α-cristobalite SiO2(101) with 4.9 OCH3 per nm², etch step (*O)3Si(OCH3) + HCl(g) → (*O)2SiCl(OCH3) + *OH (HCl breaking the Si-O back bond), 1.63 nm² cell; r2SCAN+rVV10 (remark: charges from the smooth valence density); net Bader charge on the atoms originating from the gas at the transition state -0.05 e; q_Bader summed over the atoms from the gas (adsorbed product state) -0.08 e
zinc blende gallium arsenide (space group No. 216), W interstitial (W_i), charge +2, spin 1, about C3v symmetry, nucleus: Ga with 4 As at 2.38 to 2.53 Å and 1 W at 2.69 Å, 2.69 Å from the atom with the most spin, mean of 3 alike; DD-PBE0 on HSE06 geometries; N↑ − N↓ in the atom's Voronoi cell 0.029 electrons
outward diffusion of N at the Al-terminated γ-TiAl(110) surface, indices of the four-atom cell, the most weakly bound atom of an adsorbed layer of 4.4 N atoms/nm² (3 per cell), with the others left on the surface, from its most stable site 2.15 to 5 Å deep to that up to 2.15 Å deep; rev-vdW-DF2 (remark: not checked against measurements; the shallow and deep sites lie at nearly one depth); overall energy barrier without zero-point correction 2.17 eV; zero-point vibrational energy (ZPVE) correction to the barrier height -0.03 eV; pre-exponential factor at 300 °C 8.2e+12 s⁻¹
AlN(10-10) with NH2 on every surface Al and H on every surface N, one per atom, reaction N-H* + N-Ga(NH2)2* → (N)2Ga(NH2)* + NH3 (condensation; following N-H* + GaMe3 → N-GaMe2* + CH4 and then N-GaMe2* + NH3 → N-GaMe(NH2)* + CH4 and then N-GaMe(NH2)* + NH3 → N-Ga(NH2)2* + CH4; the grafted Ga is bonded to one N and one NH2 of the surface), 0.93 nm² cell; rev-vdW-DF2//r2SCAN+rVV10 (remark: not checked against measurements); forward reaction barrier, Ea,fwd 0.79 eV; reverse barrier height with respect to the products in their adsorbed state 0.37 eV; max(Ej − Ei) over all states i and later states j of the reaction path, including the desorbed state 1.77 eV
addition reaction MoO2(acac)2 + NH3 → Mo(NH2O)(acac)2(OH) in the gas phase, acac: acetylacetonate; r2SCAN-D4//ωB97X-D3(BJ) (remark: not checked against measurements; DFT didn't confirm the whole path; part of the path wasn't followed, so the barrier may be higher); singlet TS enthalpy at 298 K with respect to the isolated reactants (step 1 of 2) 252.9 kJ mol⁻¹
atomic B adlayer on Ir(100), 1.19 nm² cell; r2SCAN+rVV10//rev-vdW-DF2 (remark: the surface itself rearranges; may be far too high, as forms that rebuild the surface were set aside); ΔEf per adsorbate at 19.3 nm^-2 vs. BH3(g) and H2(g), mean -1.78 eV
reaction MoH2Cp2* + O* → MoH2(Cp)* + cyclo[CH(O)CHCHCHCH]* on Mo(110); r2SCAN+rVV10//rev-vdW-DF2 (remark: this method puts whole depositions too far uphill; an adsorbate's ring lies on the surface, and has nearly left its metal); reaction energy relative to isolated adsorbed species, without coadsorbate interactions 1.35 eV
gaseous ScEt2(NH2), name: amidodiethylscandium; ωB97X-D3(BJ); Hirshfeld charge on Sc 0.59 e; Hirshfeld charge q(Et) of each ethyl ligand -0.17 e; amido ligand charge (Hirshfeld) -0.26 e